gaseous YCp2(SH)⁺, doublet, cation of: bis(cyclopentadienyl)(sulfanyl)yttrium by ωB97X-D3(BJ) => charge on the Y atom from Hirshfeld population analysis (HPA) 0.66 e, least positive Hirshfeld charge on one cyclopentadienyl ligand 0.04 e, most positive Hirshfeld charge on one cyclopentadienyl ligand 0.19 e, total Hirshfeld charge of the mercapto group 0.11 e, Hirshfeld spin population ρ$_{spin}$(Y) 0.01, lowest Hirshfeld spin population on one cyclopentadienyl ligand 0.02